We ran r2SCAN on Hf2Zr2Pd (space group C2/m) and found that its magnitude of e²qQ/h at the Zr site is 16.8 MHz, its highest nuclear quadrupole resonance frequency of zirconium is 4.62 MHz, its Pd-site V$_{zz}$ is 4.91 ×10²¹ V/m², its Pd quadrupolar asymmetry parameter η$_{Q}$ is 0.23, its magnitude of e²qQ/h at the Pd site is 78.4 MHz and its highest nuclear quadrupole resonance frequency of palladium is 23.3 MHz.